{"compound": "C14 Laves phase ScTc2", "space_group": "P63/mmc", "method": "r2SCAN", "formation energy [eV per atom]": -0.33}
{"compound": "TiNb2GeC2", "space_group": "No. 194", "method": "r2SCAN", "formation energy [eV per atom]": -0.72}
{"compound": "HfNiSi3", "space_group": "No. 65", "method": "r2SCAN", "formation energy [eV per atom]": -0.54}
{"compound": "CsHgScI6", "space_group": "R3", "method": "r2SCAN+rVV10", "formation energy [eV per atom]": -1.05}